Calculated properties

## B$_{4}$Nb$_{3}$ in Immm, #71
WC results
density of states within about 0.2 eV of the Fermi level: 0.303 states/eV per atom